1. NiCu5Al4 (P3m1), Al-site Si (site 1 of 4), with 25% silicon: DFT-PBEsol (remark: doubtful) net spin moment of the cell 0.231 μB, largest spin moment on one atom 0.219 μB
2. K2TlSbCl6 (R3), neutral K-site vacancy (site 1 of 2), cell size N_atoms = 30: DFT-PBEsol (remark: doubtful: the moment doesn't fit the electron count, so bands are partly filled on this k-mesh) net spin moment of the cell 0.556 μB, largest spin moment on one atom 0.093 μB
3. Ca2MnBr6, Br-site S (next to 2 Ca and 1 Mn) in a sheet, 1 in every 18 substituted: DFT-PBEsol net spin moment of the cell 14 μB, largest spin moment on one atom 4.479 μB
4. In2GaAl5N8 (Cm), neutral N vacancy (site 8 of 8), 32-atom cell: r2SCAN+rVV10 (remark: doubtful: the moment doesn't fit the electron count, so bands are partly filled on this k-mesh) net spin moment of the cell 0.556 μB, largest spin moment on one atom 0.050 μB